DFT results

| Crystal | Space group | System | Theory | Remark | Result |
|---|---|---|---|---|---|
| orthorhombic CoYO3 | - | (121) face, no spin | r2SCAN+rVV10 | - | ionization energy 5.6 eV |
| CuGeAsTe | R3m | - | DFT (r2SCAN) | - | formation energy from the elements -0.1 eV atom⁻¹ |
| Ag2Pd5Sb | I4/mmm | (114) face | DFT (r2SCAN) | - | surface energy γ 1.1 J/m2 |
| pyrochlore In2Ge2O7 | - | (110) face | DFT (r2SCAN) | - | ionization energy 6.8 eV |
| Sc3Sb2S | Immm | - | DFT (r2SCAN) | - | ρ 4.97 g/cm3; E_hull (compound itself excluded from the hull) 70 meV/atom; cohesive energy 4.75 eV atom⁻¹; DOS at the Fermi level 0.38 per eV per atom |
| TiHfN | Cmmm | - | DFT (r2SCAN) | - | G 114 GPa; E 289 GPa |
| ScMn2O5 | Cmcm | - | DFT (r2SCAN) | - | net magnetization 0.0 μB per atom |
| Sr2La2O5 | Cmcm | - | DFT (r2SCAN) | - | ρ 5.62 g/cm3; E_hull (compound itself excluded from the hull) 57 meV/atom; cohesive energy 6.16 eV atom⁻¹ |
| InSbS4 | P2/m | - | hybrid DFT (HSE06) | - | calculated min. direct gap 1.48 eV |
| Cd5OS4 | I-4m2 | - | DFT (r2SCAN) | - | net magnetization 0.0 μB per atom |
| ScNiCu | Cmcm | (130) surface, no spin | DFT (r2SCAN) | - | electron work function 3.8 eV |
| Tb4P3 | R-3m | - | r2SCAN+D4 | 4f moments left out | net magnetization 0.0 μB per atom |
| Ni4Sc5Si6 | Immm | (012) face, no spin | DFT (PBEsol) | - | electron work function 3.9 eV |
| Cu2AgAsSe4 | I-42m | (110) face | r2SCAN+rVV10 | - | surface energy γ 0.4 J/m2 |
| TiZnBi2O6 | Cm | - | r2SCAN+rVV10 | - | net magnetization 0.0 μB per atom |
| Sn4AuRh2 | R-3m | - | DFT (r2SCAN) | - | bulk modulus B 113 GPa |
| Al2Si4O12 | P-1 | - | r2SCAN+rVV10 | - | cell volume per atom 12 Å^3/atom |
| AlGaCu2S4 | I-4 | - | the Wannier-Mott model (on r2SCAN's masses and permittivity) | by the Wannier-Mott model | calculated binding energy of the exciton associated with the optical gap 0.06 eV |
| Sn2Cd2SbAs3 | C2 | - | r2SCAN+rVV10 | - | net magnetization 0.0 μB per atom |
| Cu2Al2Se3S | C2 | interstitial N | the study of a defect (r2SCAN, against HSE06's band edges) | - | formation energy of the defect with the Fermi level at mid-gap, under growth conditions that favour it 2.89 eV; interstitial E_f at EF = Eg/2 (elemental chemical potential) 1.86 eV |
| MnHg2Cs3Cl9 | R-3m | - | hybrid DFT (HSE06) | - | calculated min. direct gap 2.27 eV; calculated band gap with SOC 2.20 eV |
| SrNi2Zn | Pmma | (001) surface, no spin | DFT (r2SCAN) | - | electron work function 2.7 eV |
| Sc4Y3LaO12 | Pm | - | hybrid DFT (HSE06) | - | cell volume per atom 12 Å^3/atom |
| CaTlBr3 | Cmcm | - | r2SCAN+rVV10 | - | formation energy from the elements -1.8 eV atom⁻¹ |